Calculated properties

| Compound | Symmetry | System | Theory | Remark | Result |
|---|---|---|---|---|---|
| Ta3Tl | P4/mmm | at 4.5 GPa | PBEsol | - | calculated band-gap energy 0.00 eV |
| HfSnSi2O8 | C2/m | - | HSE06+BSE | - | refractive index at λ = 589 nm from the Bethe–Salpeter equation 1.984 |
| La2SrS2H4 | I4/mmm | - | r2SCAN | - | enthalpy of formation -1.43 eV per atom |
| Ca2ScN3 | Immm | - | PBEsol | doubtful: a missing or small moment may come from starting with too little spin, or none | resistivity ρ at 300 K 29.4 uOhm cm |
| ZrCaP | P4/nmm | - | PBEsol | - | average DOS within approximately ±0.2 eV of the Fermi level 0.354 states/eV per atom; shear modulus (VRH average) 46.02 GPa; modulus of elasticity (Hill average) 115.3 GPa; elastic modulus C11 134.2 GPa; elastic modulus C12 77.19 GPa; elastic modulus C13 37.02 GPa |
| NbW2C2N | Amm2 | - | PET-OMat-S (machine-learned potential) | - | shear modulus (VRH average) 244.7 GPa; modulus of elasticity (Hill average) 596.9 GPa; Poisson's ratio (Voigt–Reuss–Hill average) 0.220; longitudinal wave velocity of the polycrystalline aggregate 7.299 km/s; polycrystalline transverse sound velocity 4.374 km/s; Debye temperature derived from elastic moduli 652.0 K |
| TiGeO4 | I-4m2 | -3.6% biaxial strain in the (110) plane | PBEsol+U | - | E(ε) − E(0) 23.95 meV atom⁻¹; mean in-plane normal stress in the tension-positive convention -9.606 GPa |
| Au2AgBi3In2 | C222 | - | HSE06 | - | enthalpy of formation 0.07 eV per atom |
| ordered Zn0.75Cd0.25O | P-43m | - | AM05 | doubtful: it includes the strain energy of another functional's geometry | mixing enthalpy with respect to F-43m ZnO and F-43m CdO 23.29 meV atom⁻¹ |
| GaInHf4N2 | P-6m2 | - | SevenNet-0 (machine-learned potential) | - | bulk modulus 146 GPa |
| NiCo4 | Immm | - | vdW-DF-cx | doubtful: it includes the strain energy of another functional's geometry | enthalpy of formation 0.02 eV per atom |
| NiFeHfSi2 | I-4m2 | -2.4% uniaxial deformation along [001], cell otherwise fixed | r2SCAN+SOC | - | average DOS within approximately ±0.2 eV of the Fermi level 0.505 states/eV per atom; E(ε) − E(0) 8.997 meV atom⁻¹; σ_uniaxial (tensile > 0) -8.977 GPa |
| Au2ScMgSi2 | P-6m2 | - | PBEsol | - | lowest Γ-point phonon frequency excluding acoustic modes (imaginary reported as negative) 78.51 1/cm |
| SnZnCu2SeSTe2 | Cm | - | MACE-MPA-0 (machine-learned potential) | - | lowest Γ-point phonon frequency excluding acoustic modes (imaginary reported as negative) 54.66 1/cm |
| CdNi4Yb | F-43m | -3% biaxial strain parallel to (111) | OFR2 | - | atomic volume 12.9 Å³/atom |
| SnPb3O6 | R-3 | +2% strain applied along the [11-20] axis | PBEsol | - | calculated direct gap Eg,dir 1.349 eV |
| LuLaP2 | R-3m | - | LDA | - | average DOS within approximately ±0.2 eV of the Fermi level 0.125 states/eV per atom |
| CoRuPd2Si2 | P-4m2 | - | r2SCAN+rVV10 | - | atomic volume 13.5 Å³/atom |
| AuAgSr2O4 | C2/m | +1% biaxial strain parallel to (100) | r2SCAN | - | E(ε) − E(0) 1.282 meV atom⁻¹; mean in-plane normal stress in the tension-positive convention 1.322 GPa |
| SnPtS4 | P-3m1 | - | r2SCAN+rVV10 | - | me* 0.44 m_e |
| Pt4S3Se5 | P3m1 | +3% biaxial strain in the (0001) plane | HSE06+D3(BJ) | - | calculated band-gap energy 0.00 eV |
| Al4In3P7 | R3m | +3.6% strain applied along the [1-100] axis | PBEsol | - | E(ε) − E(0) 9.387 meV atom⁻¹; σ_uniaxial (tensile > 0) 3.762 GPa |
| TiZrNb2Si2 | I4mm | - | r2SCAN+SOC | - | enthalpy of formation -0.69 eV per atom |
| Sn2Ga2Zn2Sb5As | C2 | - | GAM | - | enthalpy of formation -0.05 eV per atom |